First-principles data

Compound  System  Functional  Remark  Si(attacked)–O(molecule) distance [Å]
a-SiCN:H with 39 at.% H (modeled as Si36N22C28H54)  reaction Si-H + CH3OH → Si-OCH3 + H2 of one molecule with one Si-H bond, at one 1.49 Å bond picked as typical, with the attacked Si bonded to 1 H, 2 N and 1 C, and the leaving H to 1 Si, in the product  r2SCAN+rVV10  the glass is a bond-switching model  1.64
organosilicate glass (SiCOH) with one methyl group to three Si (modelled as Si30C10O55H30)  reaction Si-CH3 + H2O → Si-OH + CH4 of one molecule with one Si-CH3 bond, at one 1.83 Å bond picked as typical, with the attacked Si bonded to O at 1.61, O at 1.63, O at 1.65 and C at 1.83 Å, and the leaving C to 3 H and 1 Si at angles of 110°, 111° and 112° to the bond, in the product  r2SCAN+rVV10  the glass is a bond-switching model  1.62